DFT results

single-layer tin selenide/zirconium nitride (100) interface by r²SCAN+rVV10 with HSE06 band edges (remark: the sheet didn't stay whole; this method failed a lab check: a barrier's change between two contacts, against spectra) -> E_c − E_F at the interface 0.234 eV, E_F − E_v at the interface 1.31 eV
orthorhombic NdRhO3(001) covered by tetragonal V3B2(110) by r²SCAN+rVV10 with HSE06 band edges (remark: this method failed a lab check: a barrier's change between two metals on one substrate; 4f levels left out) -> E_c − E_F at the interface 0.872 eV, E_F − E_v at the interface 1.39 eV
tetragonal copper indium telluride (110) covered by tetragonal pentatantalum trisilicide (110) by r²SCAN+rVV10 with HSE06 band edges (remark: this method failed a lab check: a barrier's change between two metals on one substrate) -> E_c − E_F at the interface 0.850 eV, E_F − E_v at the interface -0.0184 eV
P63/mmc Hf3Al3C5(0001) on I-42d AgGaS2(101) by r²SCAN+rVV10 with HSE06 band edges (remark: this method failed a lab check: a barrier's change between two metals on one substrate) -> E_c − E_F at the interface 0.735 eV, E_F − E_v at the interface 1.54 eV
cubic gallium phosphide (110) covered by cubic TiRu(110) by r²SCAN+rVV10 with HSE06 band edges (remark: this method failed a lab check: a barrier's change between two metals on one substrate) -> E_c − E_F at the interface 1.03 eV, E_F − E_v at the interface 1.18 eV
zinc(0001) on BaO-terminated barium zirconate (001) by r²SCAN+rVV10 with HSE06 band edges -> E_c − E_F at the interface 1.58 eV
rhombohedral sodium nitrate (10-14) covered by hexagonal nickel antimonide (10-10) by r²SCAN+rVV10 with HSE06 band edges (remark: this method failed a lab check: a barrier's change between two metals on one substrate) -> E_c − E_F at the interface 1.86 eV, E_F − E_v at the interface 3.27 eV
Fm-3m Rh(100) on Pnma CaSnO3(100) by r²SCAN+rVV10 with HSE06 band edges (remark: this method failed a lab check: a barrier's change between two metals on one substrate) -> E_c − E_F at the interface 0.919 eV, E_F − E_v at the interface 3.29 eV
tetragonal tungsten trioxide (001) covered by orthorhombic platinum monogermanide (001) by r²SCAN+rVV10 with HSE06 band edges (remark: this method failed a lab check: a barrier's change between two metals on one substrate) -> E_c − E_F at the interface -0.514 eV, E_F − E_v at the interface 2.18 eV
monoclinic strontium dialuminate (001) covered by cubic platinum(110) by r²SCAN+rVV10 with HSE06 band edges (remark: this method failed a lab check: a barrier's change between two metals on one substrate) -> E_c − E_F at the interface 3.06 eV, E_F − E_v at the interface 2.54 eV
rhombohedral RbLuS2(10-14) covered by cubic FeCo(110) by r²SCAN+rVV10 with HSE06 band edges (remark: this method failed a lab check: a barrier's change between two metals on one substrate) -> E_c − E_F at the interface 0.735 eV, E_F − E_v at the interface 2.50 eV
monoclinic zirconia(110) covered by hexagonal niobium diselenide (0001) by r²SCAN+rVV10 with HSE06 band edges (remark: this method failed a lab check: a barrier's change between two metals on one substrate) -> E_c − E_F at the interface 3.93 eV, E_F − E_v at the interface 1.27 eV